Calculated properties

Ga2O3 (space group C2/m, no. 12), β-gallia-type structure, axes b < c < a, β = 104°, in uniaxial strain normal to (001), lateral lattice held by r2SCAN meta-GGA (remark: past the first instability in r2SCAN) → in-plane normal stress along [010] at maximum stress (tension positive) 4.30 GPa, in-plane normal stress perpendicular to [010] at maximum stress (tension positive) 11.5 GPa, shortest interatomic distance d(Ga–O) at the highest stress for pairs that were neighbours before straining 1.86 Å, d_max(Ga–O) at peak stress over pairs that are neighbors at zero strain 2.28 Å
SiO2 (space group P3121), α-quartz structure, in uniaxial strain normal to (10-10), lateral lattice held by r2SCAN meta-GGA → in-plane normal stress along [-12-10] at maximum stress (tension positive) 6.96 GPa, in-plane normal stress perpendicular to [-12-10] at maximum stress (tension positive) 14.3 GPa, shortest interatomic distance d(Si–O) at the highest stress for pairs that were neighbours before straining 1.63 Å, d_max(Si–O) at peak stress over pairs that are neighbors at zero strain 1.85 Å